Within DFT (r2SCAN), a (10-12) slab of vanadium gallium carbide V$_{4}$GaC$_{3}$ (P6$_{3}$/mmc) is found to have an E$_{vac}$ − E$_{F}$ of 3.79 eV.